Computed values

The Zr-Si pair (Zr_Y–Si_Y) in cubic yttrium(III) oxide [Ia-3, No. 206] (charge 0, on the Y site with 6 O at 2.25 to 2.33 Å, atom: Zr with 6 O at 2.04 to 2.25 Å, part of the defect) was studied in r²SCAN ΔSCF (remark: such values missed their lab check, which had only other elements), where its initial-state part of the Zr 3d shift (relative to Zr on Y's site at charge +1) equals -0.61 eV.